Computed values

formula & functional & remark & one-step enthalpic barrier at 298 K, measured from the isolated reactants [kJ mol⁻¹] & Gibbs free energy of activation at 298 K and 1 bar (one step, relative to separated reactants) [kJ mol⁻¹] & Gibbs free energy of activation at 500 K and 1 bar (one step, relative to separated reactants) [kJ mol⁻¹] & Gibbs free energy of activation at 700 K and 1 bar (one step, relative to separated reactants) [kJ mol⁻¹] \\
\hline
gas-phase reaction HfCl4 + HF → HfFCl3 + HCl & ωB97M-V//PBE0-D3(BJ) & not checked against measurements; the reactants first form a complex; the barrier from the reactants' complex may be much higher & 0.0 & 38 & 65 & 91 \\